Crystal & Symmetry & Case & Functional & Remark & Result \\
\hline
aqueous cleavage of the Si-O bond of SiF3-OPO(OH)2 (a cluster model of phosphosilicate glass) by F⁻ & - & 3 additional explicit water molecules, 1 M etchant, associative mechanism & ωB97M-V/SMD//B3LYP-D4 & this method missed its lab check & effective activation Gibbs energy at 25 °C (maximum rise above the lowest preceding minimum, reactants and off-path minima included) 37.2 kJ mol⁻¹; log10 of the Eyring rate constant per bond (s⁻¹) at 25 °C and 1 M etchant 6.3 \\
pristine W(110) & - & reaction AlMe3 → C3H8Al* + H* (by C-H scission; AlMe3 = trimethylaluminium) at a full inhibitor layer of (dimethylamino)trimethylsilane (bound by SiMe3(NMe2) → SiC5H14N* + ½ H2; 2.0 per nm²), A = 1.48 nm² per cell & rev-vdW-DF2//r²SCAN+rVV10 & not checked against measurements; other bonds change too & ΔE_rxn (separated reactants → adsorbed products) -2.09 eV \\
pristine Mo(110) & - & Mo(CO)6 adsorbed on a full inhibitor layer of benzenethiol (bound by PhSH → C6H5* + S* + ½ H2; 2.0 per nm²), A = 1.54 nm² per cell & transition-state theory on optB88-vdW//r²SCAN+rVV10 & not checked against measurements; with estimated vibrations & Arrhenius E_des for intact molecular desorption at 250 °C 0.47 eV; lg(k_des/s⁻¹), molecular desorption, T = 150 °C 10.8; lg(k_des/s⁻¹), molecular desorption, T = 250 °C 11.9; lg(k_des/s⁻¹), molecular desorption, T = 350 °C 12.6 \\
a-InGaZnO4 (low density, 4.75 g/cc) & - & Ga atom (neighbours O at 1.79, 1.82, 1.83 and 1.96 Å; nearest metal Zn at 3.17 Å; 2.59 Å from the defect) at interstitial H (charge +1; as a hydroxyl; nearest metals Zn at 2.5 Å, In at 2.6 Å, Ga at 2.6 Å, Zn at 2.6 Å and Zn at 2.8 Å) & HSE06 ΔSCF on r²SCAN geometries & not checked against measurements; a learned potential made the glass; includes a lasting rearrangement of the glass; without the cell's charged background, about 0.2 eV higher per unit of positive charge & Ga 2p core-level shift (CLS) from the mean Ga binding energy in the pristine film -0.11 eV \\
isolated slab with 5 metal-atom layers built from bulk P42/nmc ZrO2 in the (101) orientation & - & HF adsorbed on both surfaces at 1 per 45 Å² each, indexed to lattice parameters 3.6, 3.6 and 5.2 Å & r²SCAN+rVV10 & the same calculation in HSE06 missed its lab check; sensitive to the arrangement of H; the k-mesh can miss a band edge & bulk-referenced ionization potential (average of the two surfaces) 7.83 eV \\
(101) surface of α-cristobalite SiO2 with 4.9 Q³ silanols/nm² & - & band of the Hf-Cl stretch of Cl bonded to Hf (one mode per cell) at the reacting site after the step O-HfCl3* + NH3 → O-HfCl2(NH2)* + HCl (earlier: HfCl4 binds at O-H and loses Cl as HCl), in-plane cell area of 1.6 nm² & r²SCAN+rVV10 & not checked against measurements; the product may have lower forms; less sure, as it couples to atoms that were held & infrared intensity per cell for polarization perpendicular to the surface 35 km/mol \\
clean GaN (10-10) & - & neutral Y atom on Ga's site, A = 1.32 nm² per surface cell & RPBE//r²SCAN+rVV10 & r2SCAN+rVV10 missed its lab check & ΔE_seg(L6→L1, the top layer), negative for favourable segregation -1.52 eV; segregation energy, 6th atomic layer → 2nd atomic layer (negative = favourable) -0.25 eV; segregation energy, 6th atomic layer → 3rd atomic layer (negative = favourable) -0.37 eV; segregation energy from layer 6 to layer 4, negative if favorable -0.03 eV \\
zinc blende GaN with Ti on 12.5% of the cation sites and compensating vacancies on 4.17% of the cation sites & - & stress-free, one quasi-random Ga40Ti6N48 cell & PBEsol & not checked against measurements & ΔE vs. wurtzite (B4) 34.6 meV per formula unit \\
amorphous In-Ga-O with In:Ga = 3:1 & - & O atom (bonded to 1 In and 2 Ga at 1.81 to 2.19 Å), defect-free, melt-quenched sample 2 & HSE06 on r²SCAN geometries & such values missed their lab check; a learned potential made the glass & nuclear quadrupole coupling constant C_Q of ¹⁷O 5.61 MHz \\
alpha-Al2O3 & - & Pt(Al) center & r2SCAN & - & Q_Bader(Pt), q = +2 1.79 e; Q_Bader(Pt), q = +1 1.60 e; Q_Bader(Pt), q = 0 1.26 e; Q_Bader(Pt), q = -1 0.90 e; Q_Bader(Pt), q = -3 -0.28 e \\
the gas-phase reaction Al(CH3O)I2 → AlHI2 + HCHO & - & - & RPBE//PBE0-D3(BJ) & the same calculation in ωB97M-V missed its lab check on main-group barriers; the saddle lies below the separated products & enthalpy of activation at 298 K for a single step 167.2 kJ mol⁻¹ \\
defect-pyrochlore BaCeO3 & - & stress-free & HSE06 on r²SCAN+rVV10 geometries & not checked against measurements; the defect-pyrochlore cell's phonons weren't tested & ΔE vs. perovskite 1052.7 meV per formula unit \\
Rh(111) with its terrace covered by 9.1 F per nm² & - & etch step *RhF3 + *F → RhF4(g) (the Rh is an adatom, and takes F from the terrace), surface area of 0.99 nm² per cell & rev-vdW-DF2//r²SCAN+rVV10 & not checked against measurements; its electronic state is in doubt; r2SCAN+rVV10's magnetism here may be an artefact; the open-shell product is less sure & ΔE_rxn (to separated products) 1.76 eV; E_des of the gaseous product 2.41 eV; product desorption energy from the most stable adsorption geometry found 2.42 eV \\
non-crystalline In–Ga–Zn oxide with [In]:[Ga]:[Zn] = 2:1:2 & - & O atom (bonded to 1 Ga and 3 Zn; 2.97 Å from the defect) at an O vacancy (charge 0; the missing O was bonded to 2 In and 2 Zn; nearest metals Zn at 1.6 Å, Zn at 1.7 Å, In at 1.9 Å, In at 2.6 Å and Ga at 3.4 Å) & r2SCAN & such values missed their lab check; a learned potential made the glass & nuclear quadrupole coupling constant C_Q of ¹⁷O 2.29 MHz; EFG asymmetry parameter η 0.80 \\
a 2-atom Ir cluster on TiN(111), with a full layer of O in the places of the next N, and H on one O in three & - & unreacted with the surface & r²SCAN+rVV10 & this method missed its lab check; rests on an intact structure that is metastable against reacting with the surface; an idealized termination & energy of the heaped or upright form less the flat-lying form 0.06 eV \\
vanadium- and nitrogen-doped Hf0.5Zr0.5O2 in the nonpolar Pbcn o-phase (6.25% of cation sites and 3.12% of anion sites, respectively) & - & no applied stress, one SQS realization with cell contents Hf15Zr15V2O62N2 & HSE06 on r²SCAN+rVV10 geometries & not checked against measurements & calculated VBM–CBM gap (counting any defect levels) 3.98 eV \\
wurtzite ZnO & - & Ga(Zn)-v(Zn) pair, charge 0, spin 1/2, about C1 symmetry, nucleus: O with 3 Zn at 2.00 to 2.01 Å, with the most spin & DD-PBE0 on HSE06 geometries & - & a_iso(¹⁷O) -52.7 MHz; oxygen-17 anisotropic hyperfine constant b, defined by A∥ = a + 2b -124 MHz; electric quadrupole interaction constant eQV_zz/h of O-17 -12.8 MHz; integrated spin magnetization in the atom's Voronoi volume 0.841 electrons \\
the gas-phase dissociation SiMe(SH) → Si(SH) + CH3 & - & - & r²SCAN-D4//ωB97X-D3(BJ) & not checked against measurements & D_0 2.82 eV \\
V2GaC & P63/mmc & - & r²SCAN + Boltzmann transport & this method missed its lab check & electrical resistivity due to phonon scattering at 295 K, current along a 17.5 uOhm cm; phonon-limited electrical resistivity along c at 295 K 42.1 uOhm cm; orientationally averaged phonon-limited resistivity at 295 K 21.7 uOhm cm \\
diffusion of the Ir self-interstitial along the Σ3 (111)[1-10] symmetric tilt grain boundary in CsCl-type IrAl & - & - & r2SCAN & not checked against measurements & defect segregation energy with respect to bulk IrAl (negative = bound) -8.91 eV \\
amorphous HfO2 film surface with an areal OH density of 6.7/nm² & - & MoOF4 adsorbed, A = 1.19 nm² per cell & transition-state theory on r²SCAN+rVV10 & not checked against measurements; includes a rearrangement of the surface; one patch of a glass that a learned potential made; the adsorbed molecule has a nearly broken bond & Arrhenius E_des for intact molecular desorption at 250 °C 2.28 eV; log10(ν_des / s⁻¹) for desorption of the intact molecule at 250 °C 17.9; lg(k_des/s⁻¹), molecular desorption, T = 150 °C -9.2; lg(k_des/s⁻¹), molecular desorption, T = 250 °C -4.0; lg(k_des/s⁻¹), molecular desorption, T = 350 °C -0.5; lg(k_des/s⁻¹), molecular desorption, T = 450 °C 2.0 \\
regular zinc-oxygen bond near the interface of amorphous HfO2 on amorphous InGaZn4O7 & - & 0.2 Å into the amorphous HfO2 from interface 1, total charge 0, reaction: among the atoms of Zn-O + HF, a step that breaks Zn-O, Zn-O, Hf-O, Hf-F, Hf-O, Hf-O, Hf-F, Hf-O and O-H and forms Ga-O, Hf-O, Hf-O, Hf-O, Hf-F, Hf-F and O-H & r²SCAN+rVV10 & one path at one site in one model; not checked against measurements & reaction energy 0.41 eV \\
one Ir atom on free-standing pristine monolayer h-BN, at 4% biaxial tension & - & - & RPBE on r²SCAN+rVV10 geometries & not checked against measurements & ΔE‡ for passage through the sheet, relative to the landing site 3.79 eV \\
rutile TiO2 with 2 Ga for Ti and 2 Cl for O in 8 formula units & - & lowest arrangement found, stress-free, space group Cm & r²SCAN+rVV10 & not checked against measurements & fractional contribution of oxygen to the valence band edge 0.79; fractional contribution of chlorine to the valence band edge 0.18; Ti contribution to the conduction band minimum 0.82; O contribution to the conduction band minimum 0.09; Ga contribution to the conduction band minimum 0.08 \\